First-principles data

| formula | space group | system | theory | share of the lattice thermal conductivity that is tunnelling between modes at 300 K by the Boltzmann equation in a learned potential [%] | share of the heat-carrying phonons' scattering that is by four-phonon collisions at 300 K by the Boltzmann equation in a learned potential [%] | free path beyond which half of the heat is carried at 300 K by the Boltzmann equation in a learned potential [nm] | lattice thermal conductivity along a at 300 K by the Boltzmann equation in a learned potential [W/(m K)] | lattice thermal conductivity along b at 300 K by the Boltzmann equation in a learned potential [W/(m K)] | lattice thermal conductivity along c at 300 K by the Boltzmann equation in a learned potential [W/(m K)] |
|---|---|---|---|---|---|---|---|---|---|
| CuZnAuSiTe4 | I-4 | temperature: 300 | Boltzmann equation in PET-MAD, on a structure that the potential relaxed and DFT didn't | 11.12 | 24.3 | 10.8 | 1.02 | 1.02 | 0.81 |
| NaAgCu2O4 | #12 | temperature: 300 | Boltzmann equation in PET-MAD, on a structure that the potential relaxed and DFT didn't | 3.00 | 14.0 | 13.6 | 2.54 | 25.81 | 2.81 |
| Na4Cu2O3 | I41/a | temperature: 300 | Boltzmann equation in PET-MAD, on a structure that the potential relaxed and DFT didn't | 29.26 | 8.3 | 24.3 | 1.95 | 1.95 | 1.54 |
| NaMgCl3 | Pnma | temperature: 300 | Boltzmann equation in PET-MAD, on a structure that the potential relaxed and DFT didn't | 32.00 | 17.0 | 7.6 | 1.23 | 1.40 | 1.29 |
| Li3YN2 | #206 | temperature: 300 | Boltzmann equation in PET-MAD, on a structure that the potential relaxed and DFT didn't | 20.39 | 4.1 | 30.2 | 3.61 | 3.61 | 3.61 |
| BeGa2GeP4 | #82 | temperature: 300 | Boltzmann equation in PET-MAD, on a structure that the potential relaxed and DFT didn't | 0.14 | 7.2 | 406.4 | 42.79 | 42.79 | 36.10 |
| CuHg2GaSe4 | I-42m | temperature: 300 | Boltzmann equation in PET-MAD, on a structure that the potential relaxed and DFT didn't | 13.47 | 32.5 | 6.2 | 1.00 | 1.00 | 0.66 |
| yttrium oxide fluoride (YOF) | #11 | temperature: 300 | Boltzmann equation in PET-MAD, on a structure that the potential relaxed and DFT didn't | 3.00 | 4.0 | 28.4 | 7.70 | 13.41 | 11.14 |
| KNaGa2BiSb7 | #31 | temperature: 300 | Boltzmann equation in PET-MAD, on a structure that the potential relaxed and DFT didn't | 18.74 | 17.8 | 6.7 | 1.05 | 0.26 | 0.29 |
| Si5C2N4 | #157 | temperature: 300, grain: 20 | Boltzmann equation in PET-MAD, on a structure that the potential relaxed and DFT didn't | 0.16 | 1.6 | 620.2 | 176.39 | 176.39 | 195.52 |
| InMo2ReO8 | #8 | temperature: 300 | Boltzmann equation in PET-MAD, on a structure that the potential relaxed and DFT didn't | 1.24 | 2.5 | 63.5 | 16.02 | 15.21 | 7.54 |
| Cu2GaBSe4 | #82 | temperature: 300 | Boltzmann equation in PET-MAD, on a structure that the potential relaxed and DFT didn't | 2.61 | 9.4 | 95.3 | 4.79 | 4.79 | 5.43 |
| Sr2PbSi3O9 | #2 | temperature: 300 | Boltzmann equation in PET-MAD, on a structure that the potential relaxed and DFT didn't | 20.98 | 6.2 | 12.7 | 1.64 | 1.08 | 1.30 |
| MgSiSb2 | #122 | temperature: 300 | Boltzmann equation in PET-MAD, on a structure that the potential relaxed and DFT didn't | 0.80 | 13.7 | 162.7 | 10.08 | 10.08 | 11.24 |
| CaCu2O4 | #88 | temperature: 300 | Boltzmann equation in PET-MAD, on a structure that the potential relaxed and DFT didn't | 2.44 | 4.0 | 50.7 | 12.93 | 12.93 | 15.51 |
| HgCdS2 | #115 | temperature: 300, grain: 50 | Boltzmann equation in PET-MAD, on a structure that the potential relaxed and DFT didn't | 12.29 | 42.9 | 5.5 | 1.01 | 1.01 | 0.66 |